First-principles data

Calculations on W2Rh5Pt (Amm2) with r2SCAN (remark: metallic, and in good metals electrons carry most of the heat) yield a B/G ratio of 2.32, a longitudinal sound velocity v_L of 5.58 km/s, a v_t of 2.92 km/s, a mean acoustic wave velocity of 3.27 km/s, a Debye characteristic temperature of 401 K and a κ_ph,min of 1.1 W m⁻¹ K⁻¹.

Calculations on In10IrS10 (Pbam) with r²SCAN+rVV10 yield a net spin moment of 0.05 μ_B/atom.

Calculations on Ti3NiIr2In2Ga (Amm2) with r2SCAN yield an E_f of -0.65 eV/atom.

With r2SCAN, we obtain for AgZn2In2 (C2/c) a spectral extent of optical hyperbolicity of 0.00 eV and a mean imaginary part of the interband dielectric function from 800 to 2500 nm of 62.